Relaxed structures from a DFT study of aniline adsorbed on bare amorphous HfO2

They can include metastable forms and reference structures, such as a clean host or a free molecule. Learned potentials proposed many of the starting structures, and made any amorphous part.

A slab (C6H13Hf28NO59), relaxed in r2SCAN+rVV10 with the first 49 atoms held:
107
Lattice="11.0452 0 0 -0.3012 10.8186 0 0 0 32" pbc="T T F"
H 3.936 6.808 5
O 4.146 7.473 5.655
H 0.503 1.544 6.021
H 2.618 3.776 6.006
O 1.034 0.885 6.479
O 1.971 3.436 6.627
H 6.892 8.544 6.691
O 1.544 9.102 6.869
O 9.528 8.735 7.066
Hf 3.057 7.979 7.209
H 4.377 10.627 7.22
O 2.018 6.307 7.3
O 4.565 9.685 7.311
O 6.901 8.257 7.61
Hf -0.088 9.996 7.559
O 10.165 4.413 7.75
Hf 2.333 1.742 7.914
O 4.261 1.958 7.916
Hf 1.026 4.792 7.981
H 6.879 6.044 7.958
O 9.872 0.572 8.287
O 6.962 5.309 8.578
O 7.571 2.533 8.751
Hf 8.725 8.243 8.782
O 1.72 0.124 8.932
Hf 5.617 9.168 9.042
O 1.548 3.061 9.13
Hf 8.717 4.309 9.109
O 3.958 7.954 9.117
Hf 5.618 2.347 9.356
O 9.403 6.454 9.389
O 10.53 9.066 9.431
O 5.564 0.263 9.567
Hf 8.797 1.012 9.78
O 7.66 9.826 9.836
O 0.983 5.385 9.872
O 5.046 4.194 9.951
O 6.887 7.56 9.973
O 9.74 2.813 10.215
Hf 6.206 5.764 10.69
O 1.466 8.172 10.661
Hf 0.733 10.249 10.7
Hf -0.152 6.857 10.828
Hf 0.517 3.438 10.92
O 7.726 4.499 10.956
O 4.279 2.079 11.061
O 6.846 1.814 11.203
Hf 3.387 7.977 11.179
O 5.192 9.052 11.168
O 9.936 0.154 11.281
O 4.131 6.12 11.348
O 0.969 1.487 11.363
O 2.828 10.203 11.487
Hf 5.107 0.277 11.631
O 10.3 5.047 11.595
Hf 3.974 3.95 11.75
Hf 7.374 8.719 11.755
O 9.413 8.068 11.858
O 2.01 4.142 12.185
O 6.746 6.894 12.418
O 6.659 10.428 12.598
Hf 7.409 3.094 12.653
O 5.719 4.44 12.666
O 0.483 9.878 12.759
O 0.499 6.832 12.886
Hf 10.704 1.006 12.998
O 10.942 3.1 13.192
O 3.078 8.174 13.245
O 8.729 1.635 13.402
O 4.444 0.298 13.513
Hf 10.357 5.108 13.57
O 3.737 3.015 13.671
O 8.378 4.688 13.675
Hf 10.255 8.546 13.789
Hf 2.331 10.189 13.902
O 1.498 1.189 14.038
O 7.929 8.65 13.954
Hf 1.829 3.198 14.111
O 6.27 2.473 14.184
Hf 7.58 6.515 14.195
Hf 2.022 6.817 14.279
Hf 7.633 10.766 14.29
O 9.674 10.412 14.418
O 9.584 6.752 14.633
O 0.952 4.998 14.745
O 3.518 5.533 14.709
Hf 5.074 4.259 14.841
O 1.043 8.467 14.932
Hf 4.947 1.151 15.299
O 6.36 5.707 15.419
O 3.318 0.008 15.678
O 6.594 0.118 15.693
O 4.642 2.919 16.227
N 1.727 2.7 16.407
H 2.209 1.799 16.49
H 0.374 0.433 16.646
C 10.807 1.311 16.818
C 0.34 2.574 16.771
H 2.237 3.378 16.967
C 10.605 3.71 17
H 0.018 4.69 16.982
H 9 0.203 17.148
C 9.444 1.19 17.074
C 9.242 3.577 17.232
C 8.653 2.317 17.26
H 7.589 2.213 17.436
H 8.636 4.461 17.393

A slab (C6H13Hf28NO59), relaxed in r2SCAN+rVV10 with the first 49 atoms held:
107
Lattice="11.0452 0 0 -0.3012 10.8186 0 0 0 32" pbc="T T F"
H 3.936 6.808 5
O 4.146 7.473 5.655
H 0.503 1.544 6.021
H 2.618 3.776 6.006
O 1.034 0.885 6.479
O 1.971 3.436 6.627
H 6.892 8.544 6.691
O 1.544 9.102 6.869
O 9.528 8.735 7.066
Hf 3.057 7.979 7.209
H 4.377 10.627 7.22
O 2.018 6.307 7.3
O 4.565 9.685 7.311
O 6.901 8.257 7.61
Hf -0.088 9.996 7.559
O 10.165 4.413 7.75
Hf 2.333 1.742 7.914
O 4.261 1.958 7.916
Hf 1.026 4.792 7.981
H 6.879 6.044 7.958
O 9.872 0.572 8.287
O 6.962 5.309 8.578
O 7.571 2.533 8.751
Hf 8.725 8.243 8.782
O 1.72 0.124 8.932
Hf 5.617 9.168 9.042
O 1.548 3.061 9.13
Hf 8.717 4.309 9.109
O 3.958 7.954 9.117
Hf 5.618 2.347 9.356
O 9.403 6.454 9.389
O 10.53 9.066 9.431
O 5.564 0.263 9.567
Hf 8.797 1.012 9.78
O 7.66 9.826 9.836
O 0.983 5.385 9.872
O 5.046 4.194 9.951
O 6.887 7.56 9.973
O 9.74 2.813 10.215
Hf 6.206 5.764 10.69
O 1.466 8.172 10.661
Hf 0.733 10.249 10.7
Hf -0.152 6.857 10.828
Hf 0.517 3.438 10.92
O 7.726 4.499 10.956
O 4.279 2.079 11.061
O 6.846 1.814 11.203
Hf 3.387 7.977 11.179
O 5.192 9.052 11.168
O 9.947 0.162 11.281
O 4.137 6.122 11.348
O 0.981 1.49 11.367
O 2.831 10.194 11.499
Hf 5.121 0.281 11.628
O 10.288 5.045 11.581
Hf 3.967 3.951 11.747
Hf 7.377 8.72 11.756
O 9.412 8.074 11.854
O 2.003 4.168 12.191
O 6.745 6.894 12.418
O 6.664 10.432 12.6
Hf 7.402 3.091 12.657
O 5.712 4.433 12.669
O 0.488 9.879 12.764
O 0.486 6.827 12.88
Hf 10.723 1.012 13.007
O 10.949 3.106 13.186
O 3.064 8.153 13.252
O 8.736 1.641 13.397
O 4.441 0.323 13.499
O 3.734 3.003 13.645
Hf 10.33 5.11 13.555
O 8.358 4.682 13.693
Hf 10.247 8.549 13.795
Hf 2.345 10.18 13.879
O 7.926 8.654 13.956
O 1.527 1.207 14.054
Hf 1.834 3.226 14.115
O 6.271 2.464 14.198
Hf 7.553 6.514 14.201
Hf 1.989 6.799 14.28
Hf 7.649 10.769 14.292
O 9.682 10.423 14.415
O 9.559 6.752 14.62
O 3.441 5.439 14.711
Hf 5.051 4.216 14.839
O 0.877 5.009 14.776
O 1.011 8.434 14.939
Hf 4.951 1.096 15.307
O 6.307 5.698 15.399
O 6.613 0.101 15.698
O 3.084 10.698 15.663
O 4.607 2.863 16.224
N 1.738 2.938 16.44
H 10.291 3.881 16.501
C 10.356 2.825 16.745
C 0.556 2.202 16.806
H 2.609 2.509 16.758
H 1.713 3.885 16.807
C 9.206 2.094 17.029
H 8.236 2.577 16.976
H 1.628 0.372 17.135
C 0.658 0.857 17.15
C 9.301 0.756 17.397
C 10.553 0.147 17.456
H 8.404 0.198 17.634
H 10.336 9.92 17.728

A slab (C6H13Hf28NO59), relaxed in r2SCAN+rVV10 with the first 49 atoms held:
107
Lattice="11.0452 0 0 -0.3012 10.8186 0 0 0 32" pbc="T T F"
H 3.936 6.808 5
O 4.146 7.473 5.655
H 0.503 1.544 6.021
H 2.618 3.776 6.006
O 1.034 0.885 6.479
O 1.971 3.436 6.627
H 6.892 8.544 6.691
O 1.544 9.102 6.869
O 9.528 8.735 7.066
Hf 3.057 7.979 7.209
H 4.377 10.627 7.22
O 2.018 6.307 7.3
O 4.565 9.685 7.311
O 6.901 8.257 7.61
Hf -0.088 9.996 7.559
O 10.165 4.413 7.75
Hf 2.333 1.742 7.914
O 4.261 1.958 7.916
Hf 1.026 4.792 7.981
H 6.879 6.044 7.958
O 9.872 0.572 8.287
O 6.962 5.309 8.578
O 7.571 2.533 8.751
Hf 8.725 8.243 8.782
O 1.72 0.124 8.932
Hf 5.617 9.168 9.042
O 1.548 3.061 9.13
Hf 8.717 4.309 9.109
O 3.958 7.954 9.117
Hf 5.618 2.347 9.356
O 9.403 6.454 9.389
O 10.53 9.066 9.431
O 5.564 0.263 9.567
Hf 8.797 1.012 9.78
O 7.66 9.826 9.836
O 0.983 5.385 9.872
O 5.046 4.194 9.951
O 6.887 7.56 9.973
O 9.74 2.813 10.215
Hf 6.206 5.764 10.69
O 1.466 8.172 10.661
Hf 0.733 10.249 10.7
Hf -0.152 6.857 10.828
Hf 0.517 3.438 10.92
O 7.726 4.499 10.956
O 4.279 2.079 11.061
O 6.846 1.814 11.203
Hf 3.387 7.977 11.179
O 5.192 9.052 11.168
O 9.942 0.16 11.287
O 4.113 6.116 11.347
O 0.98 1.485 11.378
O 2.837 10.208 11.484
Hf 5.106 0.276 11.623
O 10.332 5.045 11.634
Hf 3.983 3.953 11.743
Hf 7.374 8.718 11.75
O 9.415 8.067 11.855
O 2.015 4.1 12.192
O 6.718 6.909 12.414
Hf 7.41 3.105 12.649
O 6.649 10.428 12.591
O 5.723 4.449 12.654
O 0.5 9.888 12.765
O 0.505 6.851 12.901
Hf 10.726 1.003 13.013
O -0.084 3.09 13.206
O 3.105 8.211 13.236
O 8.739 1.64 13.401
O 4.439 0.407 13.495
O 8.364 4.73 13.599
Hf 10.37 5.095 13.64
O 3.75 3.071 13.67
Hf 10.282 8.54 13.786
O 7.934 8.65 13.939
Hf 2.373 10.199 13.901
O 1.529 1.194 14.092
Hf 1.843 3.197 14.084
O 6.298 2.526 14.223
Hf 7.585 6.522 14.177
Hf 2.067 6.847 14.277
Hf 7.652 10.754 14.264
O 9.685 10.409 14.417
O 1.066 5.021 14.699
O 3.613 5.642 14.732
O 9.583 6.761 14.657
Hf 5.083 4.277 14.858
O 1.055 8.467 14.941
Hf 4.971 1.146 15.317
O 6.446 5.657 15.444
O 6.672 0.18 15.701
O 3.158 10.675 15.663
H 8.864 4.013 16.011
N 9.87 4.151 15.964
O 4.578 2.912 16.206
H 8.843 1.77 16.481
C 10.576 3.032 16.478
H 10.104 5.011 16.45
C 9.915 1.822 16.66
C 0.901 3.116 16.794
H 1.398 4.079 16.805
C 10.608 0.707 17.117
C 1.581 1.985 17.248
H 9.773 10.594 17.256
C 0.922 0.771 17.386
H 2.634 2.076 17.484
H 1.168 10.71 17.693
